Calculated properties

Task: estimate the r2SCAN+rVV10 result for Sc15Os5C19 in Cm, no. 8.
Answer: maximum plasma frequency 3.44 eV and plasma frequency anisotropy ωp,max/ωp,mid 3.1

Q: What does r2SCAN+rVV10 give for Er15Ga2Si14 in Immm, no. 71?
A: The maximum plasma frequency is 5.24 eV and the plasma frequency anisotropy ωp,max/ωp,mid is 2.7.